When gaseous Ta(NH2) (name: amidotantalum) is calculated with ωB97X-D3(BJ), the Hirshfeld charge on Ta is 0.12 e, the net charge on the amido ligand from Hirshfeld population analysis is -0.12 e, the Hirshfeld spin population on the Ta atom is 1.94 and the Hirshfeld spin on NH2 is 0.06.
We ran ωB97M-V/C-PCM//B3LYP-D4 with no outer waters and a literature proton hydration energy on the aqueous equilibrium [Fe(NH3)2(H2O)4]²⁺ ⇌ [Fe(NH3)2(OH)(H2O)2]⁺ + H2O + H⁺ (remark: the same calculation in ωB97M-V/SMD missed its lab check) and found that its −log Ka at 25 °C is 7.1.
We ran r²SCAN molecular dynamics on the recoil ejection of Si(CH3) from the surface of Si(111), with one CH3 on each top Si atom (whole Si(CH₃) group kicked along the outward surface normal, 3 Si–Si bonds to the surface, group's Si atom 2.30 Å below the topmost atom, 1.15 nm² cell, 0 K) (remark: this method missed its lab check on differences between elements' cohesive energies; the threshold for a recoil of one of its atoms alone could be quite different) and found that its threshold recoil energy Eth is 8.56 eV and its threshold recoil energy as a multiple of the removal energy without relaxation is 1.29.
When the reaction MoF6 → MoF5* + F* at a full inhibitor layer of (dimethylamino)trimethylsilane (bound by SiMe3(NMe2) + H* → SiC3H9* + C2H7N; 2.7 per nm²) on amorphous Al₂O₃ surface bearing 7.2 OH groups per nm² (1.11 nm² surface unit cell, gas-phase pressure of 10 Pa) is calculated with transition-state theory on optB88-vdW//r²SCAN+rVV10 (remark: not checked against measurements; one patch of a glass that a learned potential made; the slab has a lower form; with estimated vibrations), the log10 of net reaction events per site per second at 250 °C, disregarding competing reactions is -19.7, the log10 of net reaction events per site per second at 400 °C, disregarding competing reactions is -15.6 and the log10 of net reaction events per site per second at 550 °C, disregarding competing reactions is -13.3.